When an O atom (bonded to 1 In and 2 Ga; 2.97 Å from the defect) at interstitial H (charge +1; as a hydroxyl; nearest metals In at 2.6 Å, Zn at 2.7 Å, In at 2.8 Å, Ga at 3.0 Å and In at 3.1 Å) in low-density amorphous InGaZnO4 (5.53 g/cm³) is calculated with r2SCAN meta-GGA (remark: such values missed their lab check; a learned potential made the glass), the quadrupole coupling C_Q of ¹⁷O is 5.96 MHz and the field-gradient asymmetry η is 0.47.

When an O atom (bonded to 3 In and 1 Zn; 3.52 Å from the defect) at interstitial H (charge +1; as a hydroxyl; nearest metals In at 2.5 Å, In at 2.5 Å, In at 3.0 Å, In at 3.0 Å and In at 3.0 Å) in amorphous indium gallium zinc oxide with an atomic ratio of In:Ga:Zn = 5:1:3 is calculated with HSE06 on r2SCAN geometries (remark: such values missed their lab check; a learned potential made the glass), the quadrupole coupling C_Q of ¹⁷O is 2.23 MHz.

When an O atom (bonded to 1 Ga and 2 Zn; 3.04 Å from the defect) at an O vacancy holding two H (charge +2; as one H on metal and a hydroxyl; the missing O was bonded to 2 Ga and 1 Zn; nearest metals Ga at 1.8 Å, Ga at 1.9 Å, Zn at 2.1 Å, Ga at 2.5 Å and Ga at 3.7 Å) in amorphous indium gallium zinc oxide with an atomic ratio of In:Ga:Zn = 2:1:1 is calculated with HSE06 on r2SCAN geometries (remark: such values missed their lab check; a learned potential made the glass), the quadrupole coupling C_Q of ¹⁷O is 5.61 MHz.

When an O atom (bonded to 1 In, 1 Ga and 1 Zn at 1.82 to 2.15 Å) in amorphous indium gallium zinc oxide with an atomic ratio of In:Ga:Zn = 4:2:3 (pristine, quenched model 6) is calculated with LAK on r2SCAN geometries (remark: such values missed their lab check; a learned potential made the glass), the quadrupole coupling C_Q of ¹⁷O is 4.88 MHz.